Computed values

* Gd2W3O12 (#60): r²SCAN (remark: the magnetic order is undecided) magnetization M 0.00 Bohr magnetons per atom
* Nb3VO6(SO4)4 (#1): r2SCAN+rVV10 magnetization M 0.00 Bohr magnetons per atom
* Hf3TaC4 (#166): r²SCAN magnetization M 0.00 Bohr magnetons per atom
* CsNaGe2O5 (#14): HSE magnetization M 0.00 Bohr magnetons per atom
* perovskite CeRhO3: r2SCAN+U magnetization M 0.20 Bohr magnetons per atom
* KC2As (#63): r²SCAN magnetization M 0.00 Bohr magnetons per atom
* HfSiS4 (#12): r²SCAN magnetization M 0.00 Bohr magnetons per atom
* YCoGa (#62): GGA-PBEsol magnetization M 0.00 Bohr magnetons per atom
* rock-salt LaS (#225): r2SCAN+rVV10 magnetization M 0.00 Bohr magnetons per atom
* Y4HfN5 (#12): r²SCAN magnetization M 0.00 Bohr magnetons per atom
* CaBeO2 (#63): r²SCAN magnetization M 0.00 Bohr magnetons per atom
* Ag2Al2TeS3 (#5): HSEsol magnetization M 0.00 Bohr magnetons per atom
* RbK2In3O6 (#164): r²SCAN magnetization M 0.00 Bohr magnetons per atom
* AgCu3In4Te8 (#1): r2SCAN+rVV10 magnetization M 0.00 Bohr magnetons per atom
* La3Cu2Sb4 (#122): r²SCAN magnetization M 0.00 Bohr magnetons per atom
* TaO(BO3) (Imma): r2SCAN+rVV10 magnetization M 0.00 Bohr magnetons per atom
* Ga2CrS4 (#82): r²SCAN magnetization M 0.00 Bohr magnetons per atom
* Zn3WO6 (#146): r2SCAN+rVV10 magnetization M 0.00 Bohr magnetons per atom
* KZr4In3 (#115): r2SCAN+rVV10 (remark: the magnetic order is undecided) magnetization M 0.04 Bohr magnetons per atom
* B2 FeCo (#221): r²SCAN magnetization M 2.41 Bohr magnetons per atom [observed: saturation moment per atom 2.42 μB (ordered alloy)]
* Fe4O5 (#63): r2SCAN+U magnetization M 0.00 Bohr magnetons per atom
* K4Li25 (#217): r²SCAN magnetization M 0.00 Bohr magnetons per atom
* Ga20Nb4SiO40 (C2/m): r²SCAN magnetization M 0.00 Bohr magnetons per atom
* RbGaTe2 (#15): r2SCAN+rVV10 magnetization M 0.00 Bohr magnetons per atom